Computed values

Compound, Case, Theory, Remark, Result
a Si dangling bond (backed by three C) near the interface of SiO2 on 4H-SiC(1-100), "0.3 Å into the 4H-SiC from interface 2, total charge 0, reaction: Si• + H2 → Si-H + H", r2SCAN+rVV10, one path at one site in one model; the same calculation in HSE06 missed its lab check, E_IS relative to neutral DB + H₂(g) 0.01 eV; asymptotic reaction energy (separated reactants to separated products) 0.84 eV
Si dangling bond (backed by two Si and one O) near the interface of SiO2 on Si(001) (model 3), "0.7 Å into the Si from interface 2, total charge 0, reaction: Si• + H2 → Si-H + H", RPBE, "one path at one site in one model; the released atom ends up bonded, not free; the same calculation in HSE06 missed its lab check", E_IS relative to neutral DB + H₂(g) 0.85 eV; apparent reaction barrier measured from the isolated neutral dangling bond and gaseous H₂ 1.21 eV; asymptotic reaction energy (separated reactants to separated products) 1.44 eV